{"formula": "(Ta2O5)0.6(TiO2)0.4 glass", "xc": "r2SCAN with HSE06's shift", "remark": "a learned potential made the glass", "calculated optical gap E_opt from Tauc extrapolation [eV]": 4.356, "RI at 633 nm": 2.172}
{"formula": "(HfO2)0.78(Ta2O5)0.22 glass", "xc": "r2SCAN with HSE06's shift", "remark": "a learned potential made the glass", "calculated optical gap E_opt from Tauc extrapolation [eV]": 4.735, "RI at 633 nm": 2.134}
{"formula": "Ge12As7S81 glass", "xc": "r2SCAN with HSE06's shift", "remark": "a learned potential made the glass; this method failed a lab check: Tauc gap, between like materials", "calculated optical gap E_opt from Tauc extrapolation [eV]": 2.532}
{"formula": "Si0.55Al0.45O0.906N0.579 glass", "xc": "r2SCAN with HSE06's shift", "remark": "a learned potential made the glass", "calculated optical gap E_opt from Tauc extrapolation [eV]": 5.183, "RI at 633 nm": 1.778}
{"formula": "(Al2O3)0.419(La2O3)0.291(BaO)0.291 glass", "xc": "r2SCAN with HSE06's shift", "remark": "a learned potential made the glass", "calculated optical gap E_opt from Tauc extrapolation [eV]": 5.495, "RI at 633 nm": 1.839}
{"formula": "(Nb2O5)0.381(GeO2)0.254(TiO2)0.254(La2O3)0.112 glass", "xc": "r2SCAN with HSE06's shift", "remark": "a learned potential made the glass", "calculated optical gap E_opt from Tauc extrapolation [eV]": 4.287, "RI at 633 nm": 2.116}
{"formula": "amorphous Al52B20Si16Zr12 oxide", "xc": "r2SCAN with HSE06's shift", "remark": "a learned potential made the glass", "calculated optical gap E_opt from Tauc extrapolation [eV]": 5.622, "RI at 633 nm": 1.683}
{"formula": "(Ta2O5)0.418(BaO)0.326(SiO2)0.255 glass", "xc": "r2SCAN with HSE06's shift", "remark": "a learned potential made the glass", "calculated optical gap E_opt from Tauc extrapolation [eV]": 4.956, "RI at 633 nm": 1.926}
{"formula": "amorphous Si74Al26 oxide", "xc": "r2SCAN with HSE06's shift", "remark": "a learned potential made the glass", "calculated optical gap E_opt from Tauc extrapolation [eV]": 6.631, "RI at 633 nm": 1.497}
{"formula": "a-SiO2-B2O3-ZrO2 (22 mol% B2O3 and 7.3 mol% ZrO2, balance SiO2)", "xc": "r2SCAN with HSE06's shift", "remark": "a learned potential made the glass", "calculated optical gap E_opt from Tauc extrapolation [eV]": 6.280, "RI at 633 nm": 1.502}
{"formula": "(HfO2)0.71(La2O3)0.161(Ta2O5)0.129 glass", "xc": "r2SCAN with HSE06's shift", "remark": "a learned potential made the glass", "calculated optical gap E_opt from Tauc extrapolation [eV]": 5.068, "RI at 633 nm": 2.093}
{"formula": "(SiO2)0.758(Y2O3)0.242 glass", "xc": "r2SCAN with HSE06's shift", "remark": "a learned potential made the glass", "calculated optical gap E_opt from Tauc extrapolation [eV]": 6.445, "RI at 633 nm": 1.687}
{"formula": "(Ta2O5)0.696(ZnO)0.214(Al2O3)0.089 glass", "xc": "r2SCAN with HSE06's shift", "remark": "a learned potential made the glass", "calculated optical gap E_opt from Tauc extrapolation [eV]": 4.725, "RI at 633 nm": 2.037}
{"formula": "a-Al0.73Ba0.22B0.05O0.6N0.53", "xc": "r2SCAN with HSE06's shift", "remark": "a learned potential made the glass", "calculated optical gap E_opt from Tauc extrapolation [eV]": 3.737, "RI at 633 nm": 1.898}
{"formula": "(Al2O3)0.299(GeO2)0.312(MgO)0.247(SiO2)0.143 glass", "xc": "r2SCAN with HSE06's shift", "remark": "a learned potential made the glass", "calculated optical gap E_opt from Tauc extrapolation [eV]": 4.811, "RI at 633 nm": 1.688}
{"formula": "amorphous Ca31Al28Si22Ge19 oxide", "xc": "r2SCAN with HSE06's shift", "remark": "a learned potential made the glass", "calculated optical gap E_opt from Tauc extrapolation [eV]": 5.185, "RI at 633 nm": 1.653}